Simulation summary

InGaAl2P3As (space group Cm); HSE06 (remark: doubtful: it includes the strain energy of another functional's geometry); ΔE_mix vs. Fmm2 In2Al2P3As and Fmm2 Ga2Al2P3As -0.722 meV/atom